First-principles data

## Fe2SnGe (No. 187)
GGA-PBE results
magnetic moment per atom: 0.76 μ_B/atom

## CoNi3Sn4 (No. 146)
GGA-PBEsol results
mass density: 9.448 g/cc
mean distance to the closest neighbouring atom: 2.614 Å
cell parameter a: 7.064 Å
unit-cell edge length c: 8.662 Å
Sn-site bond length averaged over the 13 nearest neighbours: 2.872 Å